Simulation summary

cassiterite (tin(IV) oxide), oxygen self-interstitial (O<sub>i</sub>), charge +1, spin 1/2, about C1 symmetry, nucleus: Sn with 6 O at 1.96 to 2.11 Å, 2.11 Å from the atom with the most spin | r2SCAN on HSE06 geometries (remark: the isotropic part lacks core polarization) | isotropic ¹¹⁹Sn hyperfine coupling constant A<sub>iso</sub>: 46.5 MHz | axial hyperfine parameter b(¹¹⁹Sn) in A∥ = a + 2b: -2.16 MHz